GdWO4Cl (C2/m) / DFT-PBEsol / largest local magnetic moment (spin contribution) 6.875 Bohr magnetons
yttrium indium zinc sulfide (YInZnS3) (Cmcm), neutral yttrium on the zinc site, 36-atom cell / DFT (r2SCAN) / largest local magnetic moment (spin contribution) 0.116 Bohr magnetons